First-principles data

LDA gives MgCo6P4 in P-6m2 an E_form of -0.80 eV atom⁻¹.

PBEsol predicts that NaCaLaBr6 in P3 has an E_form of -2.06 eV atom⁻¹.

r2SCAN predicts that Au2CdSiSeS2Te in Cm has an E_form of -0.30 eV atom⁻¹.

HSE06 gives CuPdZnGa in F-43m (remark: doubtful: it includes the strain energy of another functional's geometry) an E_form of -0.44 eV atom⁻¹.

PBEsol predicts that Al6P5As in C222 has an E_form of -0.55 eV atom⁻¹.

PBEsol gives KCdSbBr6 in P312 an E_form of -1.09 eV atom⁻¹.

LDA predicts that OsPt5 in Cmmm (remark: doubtful: it includes the strain energy of another functional's geometry) has an E_form of 0.09 eV atom⁻¹.

LDA gives W3Si4 in I4/mmm (remark: doubtful: it includes the strain energy of another functional's geometry) an E_form of -0.38 eV atom⁻¹.

MACE-MPA-0 (machine-learned potential) predicts that VAu in P4/nmm has an E_form of -0.01 eV atom⁻¹.

PBEsol predicts that MgYAu2 in Fm-3m has an E_form of -0.78 eV atom⁻¹.

SCAN+rVV10 predicts that YAuZnIn in F-43m has an E_form of -0.67 eV atom⁻¹.

vdW-DF2 predicts that InGa4AlSb6 in P3m1 has an E_form of -0.19 eV atom⁻¹.